Calculated properties

Formula	Symmetry	System	Functional	Remark	Result
ZrBr	R-3m, rhombohedral	constrained to the ZrCl lattice	PBE+D3(BJ)	doubtful	electronic density of states near the Fermi level (within about 0.2 eV) 0.215 states/eV per atom
GaCaLi	P-6m2, hexagonal	-0.8% isotropic strain within the (0001) plane	DFT (PBEsol)	-	electronic density of states near the Fermi level (within about 0.2 eV) 0.860 states/eV per atom; strain-induced change in total energy 0.742 meV per atom; average in-plane normal stress (+ tensile, − compressive) -0.665 GPa
NiSi	Pmmn, orthorhombic	under 8 GPa	DFT (PBE)	-	electronic density of states near the Fermi level (within about 0.2 eV) 0.274 states/eV per atom; ⟨vF⟩ 5.923 10⁵ m/s
In2CdGeO6	P-6m2, hexagonal	-	DFT-LDA	-	electronic density of states near the Fermi level (within about 0.2 eV) 0.086 states/eV per atom
Ga2NAs	P3m1	-	PW91	-	electronic density of states near the Fermi level (within about 0.2 eV) 0.138 states/eV per atom
AuCuSn8	C222	-	rSCAN	-	electronic density of states near the Fermi level (within about 0.2 eV) 0.416 states/eV per atom
Nb2SrBaO6	Fm-3m, cubic	-	DFT (PBEsol)	-	electronic density of states near the Fermi level (within about 0.2 eV) 0.239 states/eV per atom
cubic NbBaO3	-	-	DFT (PBE)	-	electronic density of states near the Fermi level (within about 0.2 eV) 0.258 states/eV per atom
GaCuS2	P4/mmm, tetragonal	+1% uniaxial strain parallel to [001]	DFT (PBEsol)	-	electronic density of states near the Fermi level (within about 0.2 eV) 0.374 states/eV per atom; ⟨vF⟩ 7.034 10⁵ m/s; strain-induced change in total energy 0.829 meV per atom; applied uniaxial stress (σ > 0 for tension) 1.690 GPa
V3IrO6	R3m, rhombohedral	-	rSCAN	-	electronic density of states near the Fermi level (within about 0.2 eV) 0.478 states/eV per atom
TiTaO4	Cmmm, orthorhombic	-	DFT (PBEsol)	-	electronic density of states near the Fermi level (within about 0.2 eV) 0.541 states/eV per atom; degree of spin polarisation around EF 38.23 %; largest local spin magnetic moment μ_spin 0.396 μ_B
SiS2	P63/mmc, hexagonal	-	DFT-LDA	-	electronic density of states near the Fermi level (within about 0.2 eV) 0.166 states/eV per atom
WS3	Pm-3m, cubic	-	DFT-LDA	-	electronic density of states near the Fermi level (within about 0.2 eV) 0.655 states/eV per atom; ⟨vF⟩ 5.227 10⁵ m/s
ordered NiSi0.25Ge0.75	Pm, monoclinic	+2% axial strain along [010] at fixed cross-section	DFT (PBE)	-	electronic density of states near the Fermi level (within about 0.2 eV) 0.337 states/eV per atom; applied uniaxial stress (σ > 0 for tension) 3.388 GPa
TaOS	Cmmm	-	LAK	-	electronic density of states near the Fermi level (within about 0.2 eV) 0.421 states/eV per atom
Hf2N	P42/mnm, tetragonal	-	AM05	-	electronic density of states near the Fermi level (within about 0.2 eV) 0.417 states/eV per atom